Simulation summary

When a substitutional Cd impurity at the Hg site (2-fold site) in Cl1 Hg2 O1 (P-1) (1 out of 16) is calculated with r2SCAN+rVV10, the substitution energy is -1.1 eV. When a (10-10) slab of platinum monoboride (P-3m1) (t$_{film}$ = 15.9 Å) is calculated with r2SCAN, the mean distance to the nearest neighbour is 2.045 Å, the distance between the film's outermost nuclei is 13.97 Å and the shortest distance between two atoms is 1.892 Å. When a (110) slab of Au1 Bi1 Ca1 (F-43m) (t$_{film}$ = 9.7 Å) is calculated with LDA (remark: doubtful: it includes the strain energy of another functional's geometry), the surface energy is 0.9 J/m². When a (100) slab of Si1 Ti5 (Cmmm) (t$_{film}$ = 3.9 Å) is calculated with vdW-DF-cx, the density of states within about 0.2 eV of the Fermi level is 1.430 states/eV per atom.